Simulation summary

compound, symmetry, system, functional, remark, result, experiment
Na2Hg2CaBi2, R-3m, +2% biaxial (0001) strain at constant perpendicular cell length, MACE-MPA-0 (machine-learned potential), -, strain energy 4.377 meV per atom; average of the two in-plane principal stresses (tension taken as positive) 1.084 GPa, -
Fe2InTaO6, R3, -, PBEsol, "doubtful: differences from other cells or methods may come from unequal k-meshes, smearings or other settings", maximum atom-resolved spin moment 3.308 μ_B, -
NbPt2, Fd-3m, fixed NbNi2 cell, PBEsol, -, calculated band gap Eg 0.00 eV, -
TiCu2Al, Fm-3m, -, PBEsol+SOC, -, density of electronic states g(E) within roughly 0.2 eV on either side of the Fermi level 0.433 states/eV per atom; average band velocity magnitude at EF 4.857 10⁵ m/s, -
Mg5NiIn, P4/mmm, "biaxial ε∥ = -0.75%, (001) plane", PBEsol, doubtful, strain energy 0.484 meV per atom, -
ordered GeSe0.75Te0.25, Pm, -, evGW@r2SCAN, -, calculated minimum direct band gap 1.282 eV, -
PdSe2, P21/c, -, rVV10, -, length of lattice vector a 4.256 Å; b lattice parameter 5.906 Å; unit-cell parameter c 6.042 Å; volumetric mass density 6.423 g/cm3; mean nearest-neighbor separation 2.476 Å; lattice parameter β (conventional cell) 115.8 °, "PdSe2 (distorted pyrite-type orthorhombic, Pbca): density 6.77 g/cm³"
Ag5Te2Se, C2/c, "biaxial ε∥ = +2.4%, (001) plane", r²SCAN, -, maximum distance from Te to its first-shell neighbors 3.026 Å; out-of-plane strain ε⊥ for the (001) orientation -1.247 %, -
Gd2MoO6, I-42m, at 12 GPa, PBEsol, -, V/N 13.4 Å³/atom, -
In4BPAs4, Imm2, -, r²SCAN, -, V/N 24.6 Å³/atom, -
ordered AlP0.2As0.8, Imm2, -, r²SCAN, -, V/N 22.4 Å³/atom, -
tetragonal rutile VO2, -, under +1.5% shear between [001] and [100], HSE06, -, net magnetization 0.33 μ_B/atom, -